a single Ta adatom on Au(111) under 1.5% of biaxial tension
functional: transition-state theory on RPBE
remark: not checked against measurements; the adatom is metastable, as it's lower once it enters or rearranges the surface; the prefactor is assumed, and may be tenfold off; only a scale, as the barrier is under 3 kT
adatom-surface atom exchange rate per path at 25 °C: 2.9e+12 s⁻¹
adatom-surface atom exchange rate per path at 100 °C: 4.2e+12 s⁻¹
adatom-surface atom exchange rate per path at 250 °C: 7e+12 s⁻¹
adatom-surface atom exchange rate per path at 400 °C: 9.9e+12 s⁻¹

isolated Ti adatom on Cu(110) under 1.5% biaxial compressive strain
functional: transition-state theory on RPBE with r2SCAN+rVV10's prefactor
remark: not checked against measurements; the prefactor is assumed, and may be tenfold off; only a scale, as the barrier is under 3 kT
adatom-surface atom exchange rate per path at 400 °C: 2.2e+11 s⁻¹